Calculated properties

DFT (LDA) predicts that ordered W0.25Mo0.75Se2 in P-6m2, No. 187 has a hole mass (harmonic mean over directions) of 1.073 m_e.
PET-OMat-S (machine-learned potential) gives Hf2MoSi2 in C2/m, No. 12 a volume of 17.1 Å³ per atom.